Calculated properties

Calculations on a Zn atom (bonded to 4 O at 1.89 to 2.11 Å) in amorphous InGaZnO4 (cooled at 270 K/ps) (defect-free, quenched sample 7) with LAK on r2SCAN geometries (remark: such values missed their lab check; a learned potential made the glass; the sign means little, as η is near 1) yield a ⁶⁷Zn quadrupole coupling constant (C_Q) of -26.5 MHz.
Calculations on the reaction O-H* + Hf(MeCp)2Me2 → O-Hf(MeCp)2Me* + CH4 (Hf(MeCp)2Me2 = dimethylbis(methylcyclopentadienyl)hafnium) at a full inhibitor layer of (dimethylamino)trimethylsilane (bound by SiMe3(NMe2) + H* → SiC3H9* + C2H7N; 2.8 per nm²) on amorphous SiO2 with 4.1 OH/nm² (1.45 nm² cell, gas at 10 Pa) with transition-state theory on ωB97M-V//r2SCAN+rVV10 (remark: not checked against measurements; from a constrained structure, not a true saddle; one patch of a glass that a learned potential made; the slab has a lower form; with estimated vibrations) yield an Arrhenius activation energy at 250 °C, relative to the adsorbed state of 2.22 eV, a base-10 logarithm of the unimolecular rate constant from the adsorbed state in s⁻¹ at 250 °C of -9.2 and a log10 of the reactive sticking coefficient at 250 °C of -21.5.
With r2SCAN molecular dynamics, we obtain for the recoil ejection of F from the surface of fluorinated monoclinic HfO2(001), with 7.6 bridging F per nm² (kick along the outward normal to the F atom, which has 2 F-Hf bonds to the surface and is outermost, 1.06 nm² cell at 0 K, one trajectory after a recoil of 8.735 eV) (remark: the fragment may still share charge with the slab where its flight was stopped) an instantaneous restoring force experienced by F at time 55.83 fs of 0.40 eV/Å.